SrLaGaO4 (I4mm) (+1.5% biaxial strain in the (110) plane) was studied in GGA-PBEsol, where its energy relative to the unstrained cell equals 4.766 meV/atom and its mean in-plane stress, positive in tension equals 3.968 GPa.
A nanosheet of ZrSeTe was studied in GGA-PBEsol, where its density of states within about 0.2 eV of the Fermi level equals 0.278 states/eV per atom and its mean in-plane Young's modulus of the sheet equals 47.21 N/m.
TaFePtNi (P4mm, no. 99) was studied in PET-OMat-S (machine-learned potential), where its shear modulus (Hill average) equals 76.56 GPa, its Young's modulus (Hill average) equals 202.8 GPa, its elastic constant C11 equals 310.4 GPa, its elastic constant C12 equals 109.2 GPa, its elastic constant C13 equals 161.3 GPa and its elastic constant C33 equals 251.1 GPa.
KBiHf2O6 (Amm2, no. 38) (at 8 GPa) was studied in PBE0@PBE, where its theoretical smallest direct gap equals 6.247 eV.
Zr6AlSiC4 (P-6m2, no. 187) (using the Ti6AlSiC4 cell parameters) was studied in GGA-PBE, where its mean distance to the nearest neighbour equals 2.246 Å and its mean distance from the Zr site to its first shell of neighbours equals 2.186 Å.
A nanosheet of molybdenum ditelluride (uniaxially strained in-plane by +1.6%, normal to a shortest lattice vector) was studied in GGA-PBE (remark: without LO-TO splitting), where its highest zone-center phonon equals 285 cm⁻¹.
A sheet of W2Se3Te (+1.6% biaxial strain in its plane) was studied in RPBE (remark: doubtful), where its electron affinity equals 3.4 eV.
Rb2PdC2 (P-3m1, no. 164) was studied in PET-OMat-S+D3(BJ) (machine-learned potential), where its shear modulus (Hill average) equals 14.40 GPa, its Young's modulus (Hill average) equals 37.88 GPa, its elastic constant C11 equals 37.68 GPa, its elastic constant C12 equals 18.60 GPa, its elastic constant C13 equals 8.64 GPa and its elastic constant C33 equals 228.3 GPa.
Within HSE06 hybrid DFT, AuCr2FeO4 (C2/m, no. 12) is found to have a largest spin moment on one atom of 3.021 μB.
niobium phosphide (P-6m2, no. 187) was studied in GGA-PBE, where its density of states within about 0.2 eV of the Fermi level equals 0.265 states/eV per atom and its mean Fermi velocity equals 3.068 10⁵ m/s.
Within vdW-DF, WTiSe3Te (P3m1, no. 156) (remark: doubtful: it includes the strain energy of another functional's geometry) is found to have a formation energy of -0.5 eV per atom.
Within GGA-PBE, YAlO3 (R-3c) (-1.5% biaxial strain in the (0001) plane) is found to have an energy relative to the unstrained cell of 7.404 meV/atom and a mean in-plane stress, positive in tension of -7.471 GPa.